Computed values

According to r²SCAN50, In3AlP3Sb (space group Pmm2) (+1% biaxial strain in the (100) plane) has a volume of 26 Å³ per atom.
At the LDA level, GaInAg2S4 (space group #121) shows a volume of 22 Å³ per atom.
According to LDA, BiScKCsTe4 (space group #10) has a volume of 34 Å³ per atom.
According to vdW-DF-cx, HfGe (space group Cmcm) has a volume of 18 Å³ per atom.